Computed values

With RPBE//rev-vdW-DF2, we obtain for the reaction chain-C6* → 2 CCC* on Ru(10-15) (chain-C6: a chain of bare carbon atoms) (remark: not checked against measurements) a reaction energy at infinite separation of the adsorbed species of -0.07 eV.
With ωB97M-V//r²SCAN+rVV10, we obtain for the reaction SiHCl3 → SiHCl2* + Cl* (opening one of the surface's Si-Si bonds) on Si(100)-(2×1) with H-Si-Si-H surface dimers (one H per dimer atom) (1.18 nm² supercell) (remark: not checked against measurements) an energy change of reaction from isolated reactants to adsorbed products of -0.12 eV.
With RPBE//rev-vdW-DF2, we obtain for the surface dissociation step CH3C(CH)NCHCHN* + * → CH3C(C)NCHCHN* + H* on Al/Ni-terminated NiAl(110) (remark: not checked against measurements) a reaction energy at infinite separation of the adsorbed species of 0.53 eV.
Calculations on the reaction MoCp2Cl2* → MoCpCl2* + (Cp)* on Mo(110) with optB88-vdW//rev-vdW-DF2 (remark: this method puts whole depositions too far uphill) yield a reaction energy at infinite separation of the adsorbed species of -2.91 eV.
Calculations on the etch step *HfF2 + HF(g) → *HfF2-F + H (on 1 O) (HF splitting its H-F bond) on fluorinated monoclinic HfO2(001), with 7.6 bridging F per nm² (1.06 nm² surface cell) with RPBE//r²SCAN+rVV10 (remark: not checked against measurements; the surface is metastable, as it has a lower form) yield an E(product) − E(separated reactants) of -0.99 eV.
Calculations on the reaction Al-O + HF → Al-F + H-O of one molecule with one Al-O bond in Al2SiO5 glass (for one reaction site picked to give a low-energy transition state, where O joining 1 Si and 1 Al at 121° is displaced from Al bonded to 4 O, breaking a 1.72 Å bond) with r²SCAN on r²SCAN+rVV10 geometries (remark: the same calculation in r2SCAN+rVV10 missed its lab check on reaction energies; a learned potential made the glass; other bonds change too; the search is unsure in glasses with a metal; the attacked bond doesn't fully break) yield a product-state energy with the free molecule plus empty glass as the zero of energy (negative = more stable) of -1.45 eV.
Calculations on the reaction Si-Si + H2 → Si-H + H-Si of one molecule with one Si-Si bond in a-Si:H with 10 at.% H (H12Si108 model) (lowest located in a site search for this bond type) with PBE0-D3(BJ) on r²SCAN+rVV10 geometries (remark: the same calculation in r2SCAN+rVV10 missed its lab check on reaction energies; a learned potential made the glass; some cells of the glass have a lower form) yield a product-state energy with the free molecule plus empty glass as the zero of energy (negative = more stable) of -1.42 eV.
Calculations on the surface dissociation step CH3CH* + * → CH3C* + H* on Ni/Si-terminated NiSi(111) with optB88-vdW//rev-vdW-DF2 (remark: not checked against measurements) yield a reaction energy at infinite separation of the adsorbed species of 0.05 eV.
Calculations on the reaction HCOOH* → HCOO* + H* on Rh(111) precovered with 4.0 CH3C per nm² (1.01 nm² cell) with RPBE//rev-vdW-DF2 (remark: not checked against measurements) yield a reaction energy at infinite separation of the adsorbed species of -0.36 eV.
With HSE06-D3(BJ)//r²SCAN+rVV10, we obtain for the reaction O-H* + (O)2Zr(NMe2)2* → (O)3Zr(NMe2)* + HNMe2 (later ligand exchange; following O-H* + Zr(NMe2)4 → O-Zr(NMe2)3* + HNMe2 and then O-H* + O-Zr(NMe2)3* → (O)2Zr(NMe2)2* + HNMe2; the grafted Zr is bonded to two O of the surface) on amorphous SiO2 with 4.1 OH/nm² (1.45 nm² surface cell) (remark: not checked against measurements; one patch of a glass that a learned potential made) a reaction energy to separated products at the most favorable site found of 0.20 eV.
With rev-vdW-DF2, we obtain for F–P bond scission of PF* to F* + P* over the Al/Ir termination of IrAl(110) (remark: not checked against measurements; an adsorbate has partly split) a reaction energy at infinite separation of the adsorbed species of 0.06 eV.
With rev-vdW-DF2//r²SCAN+rVV10, we obtain for the reaction Co(CO)3(NO) → Co(CO)2(NO)* + CO on NH2/NH-terminated amorphous Si3N4 (4.3 NH2/nm², 4.3 NH/nm²) (1.16 nm² supercell) (remark: not checked against measurements; its edge-sharing tetrahedra may be unusually reactive; one patch of a glass that a learned potential made; the slab has a lower form) an energy change of reaction from isolated reactants to adsorbed products of 0.14 eV, a reaction energy between isolated reactants and isolated products of 0.33 eV and an E_des of the gaseous product of 0.19 eV.